Simulation summary

## nickel at the coincidence-lattice interface between Ru(0001) and the N-terminated (0001) face of WC-type TaN, A = 1.01 nm² per solute, coincidence lattice of 16:13 surface meshes, azimuthal rotation 13.9°, TaN strained by 2.2% and 2.2%
RPBE results
remark: not checked against measurements; an idealized interface, with no sites tried inside the TaN
ΔE_seg for the most stable segregation site, bulk Ru substitutional reference (negative = attractive): -0.54 eV

## Sb-doped Σ7 (21-30)[0001] symmetric tilt grain boundary of hcp Ru, solute swapped for a Ru atom 2.3 Å from the plane of the boundary, one per 0.61 nm² of boundary area
r2SCAN results
remark: this method missed its lab check
energy change on moving the solute from a substitutional site in bulk Ru to the segregation site: -0.92 eV

## Zn at the coincidence interface of Ru(0001) with O-terminated α-quartz SiO2(0001), most stable interstitial site, one solute atom per 0.82 nm², matched at 13:4 surface cells, rotated by 13.9°, SiO2 strained by -0.9% and -0.9%
r2SCAN results
remark: not checked against measurements; an idealized interface, with no sites tried inside the SiO2; may depend strongly on the coverage
energy change on moving the solute from a substitutional site in bulk Ru to the segregation site: -1.28 eV